Calculated properties

Calculations on the gas-phase electron-impact dissociative ionization YH + e⁻ → H⁺ + Y + 2e⁻ with r2SCAN-D4//ωB97X-D3(BJ) (remark: not checked against measurements; an atom's spin-orbit lowering may be too small) yield a reaction threshold energy from thermochemistry at 0 K of 16.11 eV.
With r2SCAN-D4//ωB97X-D3(BJ), we obtain for the reactant complex (RC) of the protolysis NbF₅(g) + HCOOH(g) → Nb(HCOO)F₄(g) + HF(g) (spin multiplicity 1) (remark: not checked against measurements) a relative enthalpy at 298 K (vs. separated reactants) of -97.4 kJ/mol.
With r2SCAN ΔSCF on r2SCAN+rVV10 geometries, we obtain for an N atom (bonded to 2 H and N, and to Si of the surface) of intact adsorbed N2H4 on bare Si(100), with buckled dimers (p(2×2)) (coverage 0.85 per nm²) (remark: not checked against measurements; at best metastable, as a reacted form is lower) a N 1s binding energy shift relative to N bonded to 2 H and N in gas-phase N₂H₄ of 1.16 eV, an initial-state contribution to the N 1s core-level shift relative to N bonded to 2 H and N in gas-phase N₂H₄ of 4.05 eV and a relaxation contribution to the N 1s chemical shift, referenced to nitrogen bonded to 2 H and one N in the free N₂H₄ molecule of -2.89 eV.
With r2SCAN, we obtain for an O atom (bonded to 2 In and 1 Ga; 3.63 Å from the defect) at interstitial H (charge +1; as a hydroxyl; nearest metals Zn at 2.5 Å, Zn at 2.6 Å, In at 2.8 Å, Zn at 2.9 Å and Zn at 3.0 Å) in a-In–Ga–Zn–O with cation ratio In:Ga:Zn = 2:1:2 (remark: not checked against measurements; a learned potential made the glass; without the cell's charged background, about 0.2 eV higher per unit of positive charge; with the core hole its sign may differ) an initial-state oxygen 1s core-electron binding energy minus its mean value in the film without defects of 0.05 eV and a defect-induced initial-state shift in the O 1s binding energy of the same atom of 0.11 eV.
Calculations on the Al–Pb pair (neutral atoms, isolated) (lowest electronic state found, relative to the separated-atom limit) with scalar-relativistic PBE0 (remark: not checked against measurements) yield a pair potential V(r) at r = 0.25 Å of 9992.0 eV, a pair potential V(r) at r = 0.3 Å of 6424.7 eV, a pair potential V(r) at r = 0.35 Å of 4342.6 eV, a pair potential V(r) at r = 0.4 Å of 3039.0 eV, a pair potential V(r) at r = 0.45 Å of 2172.5 eV and a pair potential V(r) at r = 0.5 Å of 1582.4 eV.
With harmonic transition-state theory on optB88-vdW//rev-vdW-DF2, we obtain for the reaction SiHI2* → SiHI* + I* on Mo/Si-terminated tetragonal MoSi2(110) (remark: the same calculation in rev-vdW-DF2 missed its lab check on barriers) a log10 k_fwd (s⁻¹) at 200 °C of 10.9, a log10 k_fwd (s⁻¹) at 300 °C of 11.2, a log10 k_fwd (s⁻¹) at 400 °C of 11.5 and a common logarithm of the rate constant of the back reaction in s⁻¹ per site, at 300 °C and unit coverages of 11.8.
With rev-vdW-DF2, we obtain for BH₃ on an initially clean (110) surface of NiAl (molecular adsorption, coverage 1.08 nm⁻²) (remark: the same calculation in r2SCAN+rVV10 missed its lab check) an adsorption energy E_ads, with ½ E(B₂H₆) as the adsorbate reference of -0.64 eV.
With r2SCAN+rVV10 with spin–orbit coupling, we obtain for Si_P point defect in unsupported 1L black phosphorus (remark: such values missed their lab check) a transition level ε(0/-1) measured from the VBM of 0.77 eV, a transition level ε(0/-1) measured down from the CBM of 0.26 eV and a (0/-1) transition level referenced to vacuum of -4.42 eV.
Calculations on t-Hf₀.₅Zr₀.₅O₂:Mg (P42/nmc) with 6.25% Mg on the cation sublattice and 3.12% charge-compensating V_O on the O sublattice (0% biaxial strain relative to the polar phase's (001) plane, lowest-energy orientation for this phase, one Hf₁₅Zr₁₅Mg₂O₆₂ SQS cell) with r2SCAN (remark: the same calculation in r2SCAN+rVV10 missed its lab check; the tetragonal cell is distorted, and is tetragonal only on average) yield an average clamped static dielectric constant of 32.9, a static κ normal to the film at fixed strain, in-plane fourfold axis of 36.7, a lowest principal static κ at fixed strain of 20.4, an intermediate principal static dielectric constant (strain-clamped) of 36.3 and a largest principal static εr at constant strain of 42.0.
Calculations on Cl adsorbed on L1_2-Al₃Lu(111) (one atom per surface cell) (A = 120 Å² per surface cell) with r2SCAN (remark: not checked against measurements) yield a fraction of reflected electrons with conserved in-plane wavevector of 0.82 and a fraction of electrons undergoing interband reflection of 0.32.
Calculations on the reaction H* + H* → H2(g) (recombinative desorption) at the two atoms of one dimer (Si-H and Si-H) on otherwise clean Si(001)-2×1 with one Sb atom occupying the closest equivalent top site that is not bonded to the site (surface supercell of 2.36 nm²) with HSE06-D3(BJ)//r2SCAN+rVV10 (remark: r2SCAN+rVV10 missed its lab check on barriers) yield an activation barrier of 2.54 eV and a ΔE‡_rev (adsorbed products) of 0.53 eV.
Calculations on an O atom (bonded to 4 In; 3.58 Å from the defect) at an O vacancy (charge 0; the missing O was bonded to 4 In; nearest metals In at 1.7 Å, In at 2.3 Å, In at 2.6 Å, In at 2.7 Å and Ga at 3.4 Å) in amorphous In-Ga-Zn oxide (In:Ga:Zn = 10:1:1) with HSE06 on r2SCAN geometries (remark: such values missed their lab check; a learned potential made the glass; it may ionize in a larger cell) yield a ¹⁷O quadrupole coupling constant (C_Q) of 2.43 MHz.
Calculations on the gas-phase ion-pair formation e⁻ + SiMe3Br → SiMe2Br⁺ + CH3⁻ + e⁻ with CCSD(T)//ωB97X-D3(BJ) (remark: not checked against measurements) yield a reaction threshold energy from thermochemistry at 0 K of 10.59 eV.
Calculations on lithium- and niobium-codoped wurtzite GaN, with 8.33% and 8.33% of cation sites occupied, respectively (unstressed, disorder represented by a single Ga₄₀Li₄Nb₄N₄₈ quasirandom cell) with r2SCAN+rVV10 yield a volume per cation of 23.16 Å^3, a c-to-a ratio of 1.605 and an average internal structural parameter u of 0.3841.
With LAK, we obtain for γ-TiCu (r2SCAN-optimized geometry) a (ρ₀λ)_a, constant mean free path of 10.1 ×10⁻¹⁶ Ω m², a (ρ₀λ)_c, constant mean free path of 19.8 ×10⁻¹⁶ Ω m² and a constant-mean-free-path ρλ (harmonic mean over the three principal axes) of 12.0 ×10⁻¹⁶ Ω m².
With optB88-vdW//rev-vdW-DF2, we obtain for adsorbed (CH₃)₃CN on the (321) surface of molybdenum (A = 1.67 nm²) (remark: not checked against measurements) an average formation energy per adsorbate at a coverage of 0.6 nm⁻², relative to gas-phase CH₄, NH₃ and H₂ of 0.75 eV, an average formation energy per adsorbate at a coverage of 1.2 nm⁻², relative to gas-phase CH₄, NH₃ and H₂ of 0.73 eV, an average formation energy per adsorbate at a coverage of 1.8 nm⁻², relative to gas-phase CH₄, NH₃ and H₂ of 0.73 eV, an average formation energy per adsorbate at a coverage of 2.4 nm⁻², relative to gas-phase CH₄, NH₃ and H₂ of 0.73 eV, an average formation energy per adsorbate at a coverage of 3.0 nm⁻², relative to gas-phase CH₄, NH₃ and H₂ of 0.81 eV and an average formation energy per adsorbate at a coverage of 3.6 nm⁻², relative to gas-phase CH₄, NH₃ and H₂ of 0.89 eV.